{"compound": "RuSi", "space_group": "Pm-3m, No. 221", "system": "Co_Ru defect", "method": "optB86b-vdW on r²SCAN geometries", "remark": "a structure wasn't relaxed in its final electronic state", "Co magnetic moment [μB]": 0}
{"compound": "diamond (C)", "system": "Mg_C–Mg_C center, charge -2, atom: Mg with 9 C at 1.82 to 2.11 Å and 1 Mg at 2.12 Å, part of the defect", "method": "PBEsol ΔSCF on r²SCAN geometries", "remark": "such values missed their lab check, which had only other elements; one k-point can split like atoms by about 0.3 eV; the frozen core may make Mg's shifts 10 to 20% too large", "ΔEB(Mg 2p) relative to Mg_C (q = -2) [eV]": 2.66}
{"compound": "AlN", "system": "Zr_Al–Zr_Al center, charge state +1, total spin 1/2, point group approx. Cs", "method": "PBEsol on HSE06 geometries", "total spin-up minus spin-down population of the Al atoms [electrons]": 0.14, "total spin-up minus spin-down population of the N atoms [electrons]": 0.30, "total spin-up minus spin-down population of the Zr atoms [electrons]": 0.56}
{"compound": "W on Ga's site with added F near the interface of amorphous HfO2 on amorphous InGaZnO4", "system": "2.8 Å into the amorphous InGaZnO4 from interface 1", "method": "HISS", "remark": "one site in one model; a lower state of another sort isn't counted; its depth differs with its charge; not checked against measurements", "energy gain on capture of a free F atom (positive if bound), Fermi level at the a-InGaZnO4 valence band maximum [eV]": 1.11, "energy released on binding a free F atom, with the Fermi level at mid-gap of amorphous InGaZnO4 [eV]": 2.89}
{"compound": "luzonite Ga3AlAs4", "space_group": "P-43m", "system": "interstitial W, an ordered alloy", "method": "DD-RSH-CAM", "remark": "a lower state may be missing; a further charge may be stable; this method missed its lab check", "lower end of the stable charge-state range [e]": 0.00}
{"compound": "amorphous InGaZnO_x (In/Ga/Zn molar ratio 5/1/6)", "system": "Zn atom (bonded to 5 O at 1.95 to 2.38 Å), no defects, quench #7", "method": "LAK on r²SCAN geometries", "remark": "such values missed their lab check; a learned potential made the glass", "zinc-67 quadrupolar coupling C_Q [MHz]": -15.1}
{"compound": "OH⁻ attack on an In(OH)2(H2O)-PH2 cluster representing InP with In–P bond rupture in aqueous medium", "system": "no further explicit solvent waters, etchant at 1 M, hydrolysis pathway", "method": "PBE0-D3(BJ)/SMD//B3LYP-D4", "remark": "this method missed its lab check; in ωB97M-V/SMD it lies below a neighboring minimum, so is no barrier from that side; includes the metal's uptake of water; the metal may hold too few waters; with so few waters the separated reactants lie too high, so the etchant seems too reactive", "G(TS2) − G(separated reactants) for H transfer at 25 °C [kJ/mol]": 11.6}
{"compound": "[Ce(C3H6NO2)(H2O)7]2+ cation in aqueous media", "system": "capped square antiprismatic, doublet, ligand bound by 1 amine N and 1 carboxyl O; ligand, in any protonation state: L-alaninate", "method": "ωB97M-V/SMD//B3LYP-D4 with no outer waters", "WBI(Ce–O_carboxyl)": 0.44, "Wiberg bond order between cerium and the ligand's amine nitrogen": 0.34, "min. Ce–O(aqua) Wiberg bond order (WBO)": 0.26, "largest Ce–water Wiberg bond order": 0.29}
{"compound": "aqueous HF etching of the Si–O bond in Si(C(CH3)3)(OH)2-OSiH3 together with H3O⁺, a cluster model of a low-κ film or silane monolayer", "system": "with 3 extra water molecules treated explicitly, 1 mol L⁻¹ preassembled etchant, via an associative pathway", "method": "LC-ωPBE-D3(BJ)/SMD//B3LYP-D4", "remark": "this method missed its lab check; the change with temperature is unreliable", "log10 k (Eyring, per bond, k in s⁻¹, 80 °C, 1 M preassociated etchant)": -0.7}
{"compound": "zinc-blende GaAs", "space_group": "F-43m", "system": "N on As's site next to Zn on Ga's site, charge -1, C3v symmetry, local vibrational mode: the highest of 2, 2-fold degenerate", "method": "PBEsol at r²SCAN's lattice", "harmonic wavenumber for a supercell of 64 lattice sites with single-k-point sampling [cm^-1]": 482}
{"compound": "shorted metal-ferroelectric-metal structure of Pca2_1 Hf0.5Zr0.5O2(001) with Ti-terminated TiN(111) as top and bottom electrodes", "system": "film 8 cation planes thick, ordered alloy, rock-salt TiN strained in-plane to the film, abrupt one-domain model, polarization measured against cubic fluorite, Mo-for-metal substitution in the electrode's first plane at the top interface, polarization toward the top interface", "method": "LDA on r²SCAN+rVV10 geometries", "remark": "the same calculation in HSE06 missed its lab check", "electron barrier Φe at the interface with negative bound polarization charge [eV]": 0.77, "electron Schottky barrier height with polarization pointing toward the interface [eV]": 1.65, "Schottky barrier for holes ΦBp (P away from the contact) [eV]": 3.24, "Schottky barrier for holes ΦBp (P toward the contact) [eV]": 2.36}
{"compound": "4H-SiC", "space_group": "P63mc", "system": "Tc on Si's site, 4H polytype, charge 0, spin 1/2, on the quasi-cubic site of Si, about C1 symmetry, nucleus: Si with 4 C at 1.87 to 1.89 Å, 3.12 Å from the atom with the most spin", "method": "hybrid DFT (HSE06)", "remark": "the isotropic part lacks core polarization", "²⁹Si isotropic hf coupling (Axx + Ayy + Azz)/3 [MHz]": -36.2, "axial spin-dipolar term b of the ²⁹Si A-tensor (A∥ = a_iso + 2b) [MHz]": -3.07}
{"compound": "F-43m GaP host with magnesium incorporated at 1.56% of the gallium lattice positions (3.9×10²⁰ cm⁻³)", "system": "periodic dopants in the neutral charge state, lattice vectors of the r2SCAN-relaxed undoped host, spin-orbit effects omitted", "method": "TASK on r²SCAN geometries", "remark": "the same calculation in HSE06 missed its lab check", "optical effective mass m*_opt (undoped host, rigid bands, same hole concentration) [m_e]": 0.423, "ħω_p (unscreened, undoped host in the RBA, equal hole density) [eV]": 1.12}
{"compound": "amorphous Ga-Zn-O with Ga:Zn = 1:1", "system": "O atom (bonded to 2 Ga and 2 Zn; 3.87 Å from the defect) at interstitial H (charge +1; as a hydroxyl; nearest metals Ga at 2.4 Å, Zn at 2.5 Å, Ga at 2.6 Å, Zn at 3.1 Å and Zn at 3.1 Å)", "method": "DFT (r2SCAN)", "remark": "not checked against measurements; a learned potential made the glass; includes a lasting rearrangement of the glass; without the cell's charged background, about 0.2 eV higher per unit of positive charge; with the core hole its sign may differ", "initial-state O 1s core-level binding energy shift relative to the O average in the defect-free film [eV]": 0.49, "initial-state chemical shift of the O 1s XPS binding energy from the same atom's defect-free value [eV]": 0.01}
{"compound": "HfZrO4", "space_group": "Pc, No. 7", "system": "Al_Zr–La_Hf center, polar orthorhombic phase, Hf and Zr in alternate (001) planes, charge -1, spin 1/2, about C1 symmetry, nucleus: O with 1 O at 2.11 Å, 1 Zr at 2.12 Å and 2 Hf at 2.13 to 2.17 Å, 2.11 Å from the atom with the most spin", "method": "hybrid DFT (HSE06)", "remark": "this charge is never the stable one", "¹⁷O isotropic hyperfine coupling constant [MHz]": -73.5, "¹⁷O anisotropic hfi parameter (A∥ − a)/2 [MHz]": -76.2, "oxygen-17 quadrupole coupling constant (QCC) [MHz]": -6.58, "EFG asymmetry (Vxx − Vyy)/Vzz": 0.33, "spin density integrated over the atom's Voronoi cell [electrons]": 0.459, "s-orbital spin population in the atom's PAW sphere [electrons]": 0.012}
{"compound": "glassy Hf2Si2O5N2", "system": "one N2 molecule, diffusion bottleneck in a single cell, its center 1.81 Å from the closest atom of the guest-free glass, closest contact d(N–Hf) = 2.11 Å", "method": "transition-state theory on r²SCAN+rVV10", "remark": "not checked against measurements; a learned potential made the glass; bonds of the glass change; for the intact gas, which may also react with the glass; uncertain by an order of magnitude or more; a real film may be far more permeable", "log10(P in mol/m/s/Pa) for the given cell, dilute-gas regime, 25 °C": -83.0, "log10(P in mol/m/s/Pa) for the given cell, dilute-gas regime, 200 °C": -58.1, "log10(P in mol/m/s/Pa) for the given cell, dilute-gas regime, 400 °C": -45.4, "log10(P in mol/m/s/Pa) for the given cell, dilute-gas regime, 900 °C": -32.6}
{"compound": "bond-breaking step CH3CH2I* → CH3CHI* + H* on fluorine-precovered rhodium (111), 9.9 F nm⁻²", "system": "surface cell area 1.01 nm²", "method": "rev-vdW-DF2", "remark": "this method missed its lab check on clean surfaces' barriers; the clean surface's value is doubtful", "coverage-induced shift of the transition-state energy from its clean-surface value, both relative to the gas phase [eV]": 0.11}
{"compound": "homogeneous gas reaction Si(OCH3)4 + Br → Si(OCH2)(OCH3)3 + HBr (abstraction by Br)", "method": "ωB97X-D3(BJ)", "reaction entropy change ΔS at 298 K and a pressure of 1 bar [J/(mol K)]": 39.3, "zero-point vibrational energy contribution to the heat of reaction [kJ/mol]": -21.6}
{"compound": "MgZnO2", "space_group": "Pmc2_1, No. 26", "system": "Pb_Zn defect, alloy with an ordered atomic arrangement", "method": "hybrid DFT (HSE06)", "photoluminescence linewidth at 300 K for recombination of a valence-band hole with the defect in charge state 0 [eV]": 0.58}
{"compound": "F-doped 2H-WS2 (P63/mmc) with 1% of S sites substituted (3.7×10²⁰ cm⁻³)", "system": "bulk van der Waals crystal, ordered neutral dopants, lattice fixed at undoped-host r2SCAN+rVV10 values, m (Cs) site, without spin-orbit coupling", "method": "TASK on r²SCAN+rVV10 geometries", "remark": "not checked against measurements; another form is close in energy, and other methods may prefer it", "valence-band shift ΔEv relative to the undoped crystal, aligned at the host cores [eV]": -0.005, "unfolded weight at the valence band edge Ev [%]": 99, "VBM weight on F [%]": 0.1, "VBM spin splitting (minority − majority) [eV]": 0.011, "shift of the conduction band minimum on doping, referenced to the host atomic cores [eV]": -0.021, "spectral weight PKm(k) of the conduction band edge state [%]": 63}
{"compound": "SiH3CH3* ⟶ SiH2CH3* + H* on a 5.1 nm⁻² F-precovered, Si-terminated IrSi(011) surface (b < a < c)", "system": "surface cell area 1.57 nm²", "method": "rev-vdW-DF2", "remark": "this method missed its lab check on clean surfaces' barriers; it may split as it lands", "reaction barrier measured from the adsorbed reactant [eV]": 0.09}
{"compound": "clean β-Si3N4(10-10) slab", "system": "B atom (bonded to 3 Cl, and to N of the surface) of intact adsorbed BCl3, at a coverage of 0.76/nm²", "method": "r²SCAN+rVV10", "remark": "at best metastable, as a reacted form is lower; a bond of the surface opens", "smallest bond length d(B–Cl) [Å]": 1.72, "B-Cl bond length (max) [Å]": 2.03, "interatomic distance of the B-N bond (adsorbate to substrate) [Å]": 1.55, "height h above the top non-H atom of the adsorbate-free slab [Å]": 2.0}
{"compound": "glassy Al3O3N", "system": "one N2 molecule, at one cell's bottleneck, in a ring of 6 Al and 6 O atoms, centred 0.77 Å from the nearest atom of the undisturbed glass, closest contact N to Al 1.92 Å", "method": "transition-state theory on r²SCAN+rVV10", "remark": "not checked against measurements; a learned potential made the glass; bonds of the glass change; for the intact gas, which may also react with the glass; a lower path may be missing; uncertain by an order of magnitude or more; a real film may be far more permeable", "log10(P in mol/m/s/Pa) for the given cell, dilute-gas regime, 25 °C": -98.5, "log10(P in mol/m/s/Pa) for the given cell, dilute-gas regime, 200 °C": -67.9, "log10(P in mol/m/s/Pa) for the given cell, dilute-gas regime, 400 °C": -52.4}
{"compound": "substitutional zinc impurity at the Σ5 (310)[001] symmetric tilt grain boundary in face-centered cubic copper", "system": "1 Zn per 0.20 nm² of GB, tension ⊥ GB, 0 K, fixed lateral cell, 40-site bicrystal, min. lateral size 3.6 Å, GB–GB distance 12 Å", "method": "DFT (r2SCAN)", "remark": "not checked against measurements; too small to tell from the scatter between runs", "segregation-induced change in ideal GB tensile strength relative to the clean GB [%]": -4.7}